Crystal  Symmetry  Case  Method  Remark  Result
Pt2PdB  Cmcm  (100) surface, 8.4 Å film  DFT-HSE06  doubtful: it includes the strain energy of another functional's geometry  surface formation energy 1.66 J m⁻²
Ag3NaK2C6N6  P-31m, #162  B replacing C (B_{C}), substitution level 1/12  r²SCAN+rVV10  doubtful: it relaxed to a cell whose proportions differ from the given one's by over 8%  substitutional energy 2.25 eV
SnGeSi8  P1, #1  neutral Ge-on-Si antisite (Ge_{Si}) (site 6 of 8), 30-atom host supercell, chemical potentials taken from the elemental phases  TM  doubtful: it includes the strain energy of another functional's geometry  formation enthalpy 0.00 eV
CaOBr  C2/m, #12  2D form, 2-layer slab  DFT-r2SCAN  -  theoretical VBM–CBM gap 3.65 eV
Sn7Ti10  P-31m, #162  Hf replacing Ti (Hf_{Ti}) (14-fold site), substitution level 1/20  DFT-HSE06  doubtful: it includes the strain energy of another functional's geometry  substitutional energy 0.09 eV
SnTiSe2Te2  P2/m, #10  2D form, 1L  HSE06+D3(BJ)  doubtful: it includes the strain energy of another functional's geometry  heat of formation -0.44 eV/atom
Ga4TeSeS2  -  sheet  DFT-r2SCAN  -  theoretical VBM–CBM gap 1.94 eV
Ag3Li2Lu  P-3m1, #164  -  DFT-PBEsol  -  bulk modulus 59 GPa
antiperovskite SnSr3O  -  K replacing Sr (K_{Sr}), substitution level 1/21  DFT-r2SCAN  -  cell parameter a 5.150 Å; ⟨d⟩ from the doped site to its 2 NNs 2.719 Å; volume change per atom 0.224 %
CuHf2Si4 (001) surface  Cmcm, #63  3.6-Å-thick slab  HISS  doubtful: it includes the strain energy of another functional's geometry  surface formation energy 1.87 J m⁻²
Cd4MgSe5 (100) surface  I-4, #82  19.1-Å-thick slab  DFT (LDA)  -  E_vac − E_CBM 5.34 eV
Sc4AlN5  I4/m  -  DFT-r2SCAN  -  cell parameter a 6.989 Å; c 4.460 Å
Al3Co2Fe  P4/mmm, #123  -  DFT-PBEsol  -  heat of formation -0.54 eV/atom
Al9Pd2Sr3  Immm, #71  Sn replacing Al (Sn_{Al}) (4-fold site), 3.7% Sn-doped  DFT (LDA)  doubtful: the cells may differ in a second way, such as a distortion that only some of them made, so their differences needn't come from the stated change  D(E) averaged from about 0.4 eV below to about 0.4 eV above EF 0.393 states/eV per atom
PdNi3GeSi3  R3  Au substituting for Pd, 1 in 4  DFT-HSE06  doubtful: it includes the strain energy of another functional's geometry  substitutional energy 2.40 eV
NbTi3Ge5Si3  P2, #3  neutral missing Ge atom (v_{Ge}) (next to 5 Ge, 2 Nb and 3 Ti), 36 atoms per supercell  DFT-r2SCAN  -  D(E) averaged from about 0.4 eV below to about 0.4 eV above EF 0.383 states/eV per atom
Zn2Hg3CdS6  P3m1, #156  Mg replacing Zn (Mg_{Zn}) (site 2 of 2), substitution level 1/6  DFT-PBEsol  -  substitutional energy -1.36 eV
La2GeMoO8  I-4, #82  neutral missing Ge atom (v_{Ge}), 48 atoms per supercell  DD-RSH-CAM  -  theoretical largest energy gap near the Fermi level 4.371 eV; theoretical energy separation between the highest filled and lowest empty states 4.371 eV; net μ_spin per cell 4 μ_B; maximum site-projected spin moment 0.877 μ_B
SnLa3Sb2 (010) surface  Immm, #71  9.7-Å-thick slab  DFT-HSE06  -  D(E) averaged from about 0.2 eV below to about 0.2 eV above EF 0.469 states/eV per atom
CuInCrS4  Imma  Ag substituting for Cu, 1 in 4  MACE-MPA-0 (machine-learned potential)  -  substitutional energy 0.47 eV
Cu3Ni4Ti  I4/mmm, #139  -  EAM (force field)  -  atomic volume 11.9 Å³ per atom
AuNiPdTi (100) surface  I-4m2, #119  11.5-Å-thick slab  r²SCAN+rVV10  -  electron work function 4.57 eV
CuAlGe  F-43m  (110) surface, 8.1 Å film  DFT-r2SCAN  -  mean distance to the closest neighbouring atom 2.461 Å; z_max − z_min of the slab's atomic positions 6.159 Å; min. internuclear distance 2.411 Å
AgMo3 (010) surface  Cmmm, #65  8.7-Å-thick slab  EAM (force field)  -  surface formation energy 1.74 J m⁻²